DFT results

compound & system & functional & result \\
\hline
intermediate in the aqueous cleavage of the Si-C bond of Si(OH)3-CH2Si(OH)3 (a cluster model of SiC or SiCO) by OH⁻ & 3 further explicit waters, etchant at 1 mol/L, associative path; at this point: adduct & ωB97M-V/SMD//B3LYP-D4 & Wiberg bond index of the Si–C bond to the leaving group 0.71; IAO charge on the central Si atom 1.77 e; IAO-derived partial atomic charge on the C being displaced -1.19 e \\
first transition state in the aqueous cleavage of the Si-C bond of Si(OH)F2-CH2SiH3 (a cluster model of SiC or SiCO) by F⁻ & 3 further explicit waters, etchant at 1 mol/L, associative path; at this point: Si-F forms & ωB97M-V/SMD//B3LYP-D4 & Wiberg bond index of the Si–C bond to the leaving group 0.78; IAO charge on the central Si atom 1.92 e; IAO-derived partial atomic charge on the C being displaced -1.14 e; Si-F Wiberg bond order (forming bond) 0.17 \\
first transition state in the aqueous cleavage of the Si-C bond of Si(OH)3-CH(SiH3)2 (a cluster model of SiC or SiCO) by OH⁻ & 3 further explicit waters, etchant at 1 mol/L, associative path; at this point: Si-O forms & ωB97M-V/SMD//B3LYP-D4 & Wiberg bond index of the Si–C bond to the leaving group 0.72; IAO charge on the central Si atom 1.79 e; IAO-derived partial atomic charge on the C being displaced -1.29 e; Si-O Wiberg bond order (forming bond) 0.19 \\
the first transition state in the aqueous cleavage of the Si-C bond of Si(OH)3-C2H5 (a cluster model of a low-k film, as made or after a plasma) by HF & 3 further explicit waters, etchant at 1 mol/L, associative path; at this point: Si-F forms and H transfer & ωB97M-V/SMD//B3LYP-D4 & Wiberg bond index of the Si–C bond to the leaving group 0.78; IAO charge on the central Si atom 1.81 e; IAO-derived partial atomic charge on the C being displaced -0.72 e; Si-F Wiberg bond order (forming bond) 0.20 \\
aqueous Si(OH)3-CH2NH2 & before any attack on the bond shown by the dash & ωB97M-V/SMD//B3LYP-D4 & Wiberg bond index of the Si–C bond to the leaving group 0.76; IAO charge on the central Si atom 1.86 e; IAO-derived partial atomic charge on the C being displaced -0.59 e; HOMO energy -9.336 eV; E_LUMO (possibly a diffuse state) 0.728 eV \\
Si(NH2)3–CH2SiH3 in aqueous solution & reactant state, dash marks the bond to be attacked & ωB97M-V/SMD//B3LYP-D4 & Wiberg bond index of the Si–C bond to the leaving group 0.75; IAO charge on the central Si atom 1.68 e; IAO-derived partial atomic charge on the C being displaced -1.12 e; HOMO energy -9.201 eV; E_LUMO (possibly a diffuse state) 0.917 eV \\
intermediate in the aqueous cleavage of the Si-C bond of Si(OSiH3)3-CH3 (a cluster model of a low-k organosilicate) by OH⁻ & 3 further explicit waters, etchant at 1 mol/L, associative path; at this point: adduct & ωB97M-V/SMD//B3LYP-D4 & Wiberg bond index of the Si–C bond to the leaving group 0.76; IAO charge on the central Si atom 1.76 e; IAO-derived partial atomic charge on the C being displaced -0.91 e \\
second transition state in the aqueous cleavage of the Si-C bond of Si(OH)F2-CH3 (a cluster model of a low-k organosilicate) by water & 3 further explicit waters, in pure water, associative path; at this point: Si-C breaks and 2 H transfers & ωB97M-V/SMD//B3LYP-D4 & Wiberg bond index of the Si–C bond to the leaving group 0.44; IAO charge on the central Si atom 1.92 e; IAO-derived partial atomic charge on the C being displaced -0.90 e \\
first intermediate in the aqueous cleavage of the Si-C bond of Si(CH2SiH3)2(OH)-CH2SiH3 (a cluster model of SiC or SiCO) by acid hydrolysis with H3O⁺ & 3 further explicit waters, etchant at 1 mol/L, dissociative path; at this point: with the bond whole & ωB97M-V/SMD//B3LYP-D4 & Wiberg bond index of the Si–C bond to the leaving group 0.17; IAO charge on the central Si atom 1.69 e; IAO-derived partial atomic charge on the C being displaced -0.92 e \\
intermediate in the aqueous cleavage of the Si-C bond of Si(OH)3-CH2SiH3 (a cluster model of SiC or SiCO) by HF2⁻ & 2 further explicit waters, etchant at 1 mol/L, associative path; at this point: adduct & ωB97M-V/SMD//B3LYP-D4 & Wiberg bond index of the Si–C bond to the leaving group 0.74; IAO charge on the central Si atom 1.82 e; IAO-derived partial atomic charge on the C being displaced -1.12 e; Si–F Wiberg index for the newly created bond 0.47 \\
the first transition state in the aqueous cleavage of the Si-C bond of Si(OH)3-CH2OH (a cluster model of a low-k film, as made or after a plasma) by HF & 3 further explicit waters, etchant at 1 mol/L, associative path; at this point: Si-F forms and 3 H transfers & ωB97M-V/SMD//B3LYP-D4 & Wiberg bond index of the Si–C bond to the leaving group 0.74; IAO charge on the central Si atom 1.79 e; IAO-derived partial atomic charge on the C being displaced -0.48 e; Si-F Wiberg bond order (forming bond) 0.32 \\
first intermediate in the aqueous cleavage of the Si-C bond of SiF-CH2 at a corner of the cage Si4(CH2)6, whose other corners bear H (a cluster model of SiC) by water & 3 further explicit waters, in pure water, associative path; at this point: adduct & ωB97M-V/SMD//B3LYP-D4 & Wiberg bond index of the Si–C bond to the leaving group 0.70; IAO charge on the central Si atom 1.58 e; IAO-derived partial atomic charge on the C being displaced -1.10 e; Si–O Wiberg index for the newly created bond 0.52 \\